First-principles data

* Cu2InAlSe4 (I-42m): HSE06+SOC 600 K thermoelectric power (TEP) without doping -654 uV/K, 900 K thermoelectric power (TEP) without doping -411 uV/K
* arsenic(III) sulfide (C2/m, #12): r2SCAN+SOC (remark: The undoped crystal's own electrons and holes change the coefficient by 10 μV/K or more up to 10¹⁹ per cm³ at 900 K, and the second set's often at heavier doping and lower temperature too. Those values hang on the gap, and on giving electrons and holes the same relaxation time. r2SCAN usually makes a gap too narrow. HSE06 gives these bands a gap of 1.42 eV) 600 K thermoelectric power (TEP) without doping -328 uV/K, 900 K thermoelectric power (TEP) without doping -289 uV/K
* dysprosium cadmium germanide (Dy2CdGe2) (P4/mbm, #127): r2SCAN+SOC (remark: The undoped crystal's own electrons and holes change the coefficient by 10 μV/K or more up to 10²¹ per cm³ at 300 K, up to 10²¹ at 600 K and up to 10²¹ at 900 K, and the second set's often at heavier doping and lower temperature too. Those values hang on the overlap, and on giving electrons and holes the same relaxation time. r2SCAN can close a real gap. In the DFT code and without spin-orbit coupling, HSE06 gives these bands no gap) 300 K thermoelectric power (TEP) without doping 0 uV/K, 600 K thermoelectric power (TEP) without doping 2 uV/K, 900 K thermoelectric power (TEP) without doping 6 uV/K
* silver bismuth titanium sulfide (Ag3Bi3TiS8) (R-3m, #166): HSE06+SOC 600 K thermoelectric power (TEP) without doping 552 uV/K, 900 K thermoelectric power (TEP) without doping 423 uV/K
* InSiTe3 (P-31m): HSE06+SOC 600 K thermoelectric power (TEP) without doping -75 uV/K, 900 K thermoelectric power (TEP) without doping -139 uV/K
* barium copper phosphide (Ba2Cu3P4) (Ibam, #72): HSE06+SOC 300 K thermoelectric power (TEP) without doping -2 uV/K, 600 K thermoelectric power (TEP) without doping -3 uV/K, 900 K thermoelectric power (TEP) without doping -3 uV/K
* platinum tin sulfide (PtSnS) (Pca21, #29): r2SCAN+SOC (remark: The undoped crystal's own electrons and holes change the coefficient by 10 μV/K or more up to 10¹⁹ per cm³ at 900 K, and the second set's often at heavier doping and lower temperature too. Those values hang on the gap, and on giving electrons and holes the same relaxation time. r2SCAN usually makes a gap too narrow. HSE06 gives these bands a gap of 1.03 eV) undoped thermopower at 600 K with ∇T along a -420 uV/K, undoped thermopower at 900 K with ∇T along a -271 uV/K, intrinsic Sbb(600 K) 66 uV/K, intrinsic Sbb(900 K) 53 uV/K, undoped c-axis Seebeck coefficient at 600 K -420 uV/K, undoped c-axis Seebeck coefficient at 900 K -275 uV/K
* lithium monoarsenide (P21/c, #14): HSE06+SOC 600 K thermoelectric power (TEP) without doping 125 uV/K, 900 K thermoelectric power (TEP) without doping 116 uV/K
* delta′-niobium nitride (P63/mmc, #194): HSE06+SOC 300 K thermoelectric power (TEP) without doping 7 uV/K, 600 K thermoelectric power (TEP) without doping 14 uV/K, 900 K thermoelectric power (TEP) without doping 20 uV/K
* Ag2Se (Pnma): r2SCAN+SOC (remark: The undoped crystal's own electrons and holes change the coefficient by 10 μV/K or more up to 10¹⁹ per cm³ at 300 K, up to 10²⁰ at 600 K and up to 10²⁰ at 900 K, and the second set's often at heavier doping and lower temperature too. Those values hang on the gap, and on giving electrons and holes the same relaxation time. r2SCAN usually makes a gap too narrow. HSE06 gives these bands a gap of 0.28 eV) undoped thermopower at room temperature with ∇T along a -132 uV/K, undoped thermopower at 600 K with ∇T along a -87 uV/K, undoped thermopower at 900 K with ∇T along a -71 uV/K, intrinsic Sbb(300 K) 126 uV/K, intrinsic Sbb(600 K) 75 uV/K, intrinsic Sbb(900 K) 50 uV/K
* GaCa2GeN (P21/m, #11): r2SCAN+SOC (remark: The undoped crystal's own electrons and holes change the coefficient by 10 μV/K or more up to 10¹⁹ per cm³ at 300 K, up to 10¹⁹ at 600 K and up to 10²⁰ at 900 K, and the second set's often at heavier doping and lower temperature too. Those values hang on the gap, and on giving electrons and holes the same relaxation time. r2SCAN usually makes a gap too narrow. HSE06 gives these bands a gap of 0.42 eV) 300 K thermoelectric power (TEP) without doping 116 uV/K, 600 K thermoelectric power (TEP) without doping 90 uV/K, 900 K thermoelectric power (TEP) without doping 89 uV/K
* copper niobium oxide (CuNb13O33) (C2/m, #12): r2SCAN+SOC (remark: The undoped crystal's own electrons and holes change the coefficient by 10 μV/K or more up to 10¹⁹ per cm³ at 900 K, and the second set's often at heavier doping and lower temperature too. Those values, of which some even have their sign reversed, hang on the gap, and on giving electrons and holes the same relaxation time. r2SCAN usually makes a gap too narrow. HSE06 gives these bands a gap of 1.96 eV; The holes are so heavy that they may hop rather than move in bands, which the calculation assumes) 600 K thermoelectric power (TEP) without doping -670 uV/K, 900 K thermoelectric power (TEP) without doping -464 uV/K